Compound  Space group  Case  Functional  Result
TlAg2CdCl8  P2/m, No. 10  -  r²SCAN+rVV10  theoretical least direct gap 0.29 eV; theoretical band gap with spin-orbit coupling 0.28 eV
SrCuScTe3  P21/m, No. 11  -  r²SCAN+rVV10  gap slope with pressure -20.7 meV/GPa; theoretical gap slope with log volume 0.90 eV; theoretical least direct gap slope with log volume 0.90 eV; hydrostatic bulk modulus 43.2 GPa
Y3Cu2Sn4  C2/m, No. 12  -  r2SCAN  elastic constant (C44) 39.9 GPa; elastic constant (C55) 28.5 GPa; elastic constant (C66) 61.2 GPa; elastic constant (C15) -1.2 GPa; elastic constant (C25) 17.2 GPa; elastic constant (C35) -11.4 GPa
Li4Pt  I4/m, No. 87  -  r2SCAN  volume 14.6 Å³/atom
EuPaP2  R-3m  -  r2SCAN  states at the Fermi level 0.87 per eV per atom
MgV3O6  P1, No. 1  -  r²SCAN+U  Curie temperature 135 K; mean field temperature 273 K; Curie Weiss temperature 265 K; magnon bandwidth 151 meV; spin wave stiffness 94 meV Å²; exchange stiffness 1.7 pJ/m
CaYGaGe  Amm2, No. 38  -  r2SCAN  mean Bader basin volume (Ca) 14.6 Å³; mean Bader basin volume (Y) 18.6 Å³; mean Bader basin volume (Ga) 30.4 Å³; mean Bader basin volume (Ge) 32.6 Å³
CsNb3SBr7  P21/c, No. 14  -  r²SCAN+rVV10  states at the Fermi level 0.19 per eV per atom
C16H12Br2N4O2  P-1, No. 2  -  r²SCAN+rVV10  energy above hull 353 meV/atom; cohesive energy 5.02 eV/atom; density 1.92 g/cm³
Eu3SbO6  R-3, No. 148  121Sb Mössbauer parameters  r2SCAN  mean isomer shift against InSb 7.53 mm/s
AuSb  P63/mmc, No. 194  -  r2SCAN  wavelength (dip in reflectance) 400 nm; reflectance (dip in reflectance) 56 %
CaZnZr2N4  Cmcm, No. 63  -  r2SCAN  hole mass (along c) 0.67 m_e; hole mass (along a) 1.4 m_e; hole mass (along b) 3.4 m_e
2-MnP4  -  -  r2SCAN  gap slope with pressure 10.2 meV/GPa; theoretical gap slope with log volume -1.45 eV; theoretical least direct gap slope with log volume -1.45 eV; hydrostatic bulk modulus 142 GPa
Fr2CuTaS4  Fddd  -  r²SCAN+rVV10  field gradient Vzz (Fr) -10.9 ×10²¹ V/m²; field gradient's asymmetry (Fr) 0.90; field gradient Vzz (Cu) -1.39 ×10²¹ V/m²; field gradient's asymmetry (Cu) 0.18; quadrupole coupling size (Cu) 7.38 MHz; highest NQR line (Cu) 3.71 MHz
SrCaPtAl  R3m, No. 160  -  r²SCAN+rVV10  resistivity times mean free path along worst axis 20.7 ×10⁻¹⁶ Ω m²
KSrCuBr4  P21/m, No. 11  -  r²SCAN+rVV10  electron density of states mass 0.35 m_e; effective density of conduction states at 300 K 5.1e+18 per cm³; distance to the next conduction band 1.25 eV; hole mass 3.1 m_e; hole density of states mass 5.6 m_e; effective density of valence states at 300 K 3.3e+20 per cm³
Y3RuIn3Sn2  P-62m  -  r2SCAN  plasma frequency 1.88 eV; rms Fermi velocity 3.81 ×10⁵ m/s; resistivity times mean free path 59.2 ×10⁻¹⁶ Ω m²; lowest plasma frequency 1.79 eV; highest plasma frequency 1.92 eV; resistivity times mean free path along best axis 58.5 ×10⁻¹⁶ Ω m²
BaCa2Ga2  C2/m  -  r2SCAN  elastic constant (C44) 27.8 GPa; elastic constant (C55) 12.0 GPa; elastic constant (C66) 10.9 GPa; elastic constant (C15) -0.9 GPa; elastic constant (C25) -0.2 GPa; elastic constant (C35) 2.4 GPa
LaAl2AmO6  Imm2  -  r2SCAN  sizes of spin moments (with spin-orbit coupling, Am) 5.35 μB; net spin moment (with spin-orbit coupling) 5.85 μB per formula unit
Hf2Ir3In2  R-3m, No. 166  -  r2SCAN  electrons per atom (filled shells, In 5p) 2.2; band centre from the Fermi level (filled shells, In 5p) -3.66 eV
Mo(PO4)F  C2/m  -  r²SCAN+U  mean Bader basin volume (Mo) 10.9 Å³; mean Bader basin volume (P) 2.8 Å³; mean Bader basin volume (O) 15.7 Å³; mean Bader basin volume (F) 13.9 Å³
C8H12FeKN8  C2/c, No. 15  -  r²SCAN+rVV10  bulk over shear modulus 1.69; longitudinal sound speed 4.08 km/s; transverse sound speed 2.34 km/s; mean sound speed 2.60 km/s; Debye temperature 348 K; minimum lattice thermal conductivity 0.98 W/(m K)
Sr3Mg2Au4  C2/m  -  r2SCAN  mean Bader charge (Sr) 1.38 e; mean Bader charge (Mg) 1.38 e; mean Bader charge (Au) -1.73 e
FrAsTeO6  P312, No. 149  -  r²SCAN with spin–orbit coupling  valence spin splitting 1 meV; conduction spin splitting 0.00 meV
BiGaSnO5  C2/c, No. 15  -  r2SCAN  electrons per atom (filled shells, O 2p) 5.0; band centre from the valence band top (filled shells, O 2p) -2.44 eV
YPd14Bi  P4/mmm, No. 123  -  r2SCAN  plasma frequency 3.09 eV; rms Fermi velocity 2.32 ×10⁵ m/s; resistivity times mean free path 13.9 ×10⁻¹⁶ Ω m²; lowest plasma frequency 2.78 eV; highest plasma frequency 3.24 eV; resistivity times mean free path along best axis 13.3 ×10⁻¹⁶ Ω m²
SmTaO4  P2/c, No. 13  -  r2SCAN  electron density of states mass 2.6 m_e; effective density of conduction states at 300 K 1.1e+20 per cm³; distance to the next conduction band 0.17 eV; hole mass 2.1 m_e; hole density of states mass 2.2 m_e; effective density of valence states at 300 K 8.2e+19 per cm³
WB2  R-3m  -  r2SCAN  permittivity at 633 nm (ε1) -2.7; permittivity at 633 nm (ε2) 14
MnPdTe2  R3m, No. 160  -  r²SCAN+rVV10  reflectance (450 nm) 24 %; reflectance (550 nm) 34 %; reflectance (633 nm) 39 %; reflectance (650 nm) 39 %
LaMg2Ag2In2  R-3m, No. 166  -  r2SCAN  permittivity at 633 nm (ε1) 0.60; permittivity at 633 nm (ε2) 17
Ag5SnSe5  C2/m, No. 12  119Sn Mössbauer parameters  r2SCAN  isomer shift against CaSnO3 or SnO2 (Sn) 2.26 mm/s; quadrupole splitting (Sn) 0.67 mm/s; field gradient Vzz (Sn) -7.19 ×10²¹ V/m²; field gradient's asymmetry (Sn) 0.87
Fr2RbGdF6  Fm-3m, No. 225  -  r2SCAN  energy above hull 0.0 meV/atom; density 5.69 g/cm³; formation energy with spin-orbit coupling -3.492 eV/atom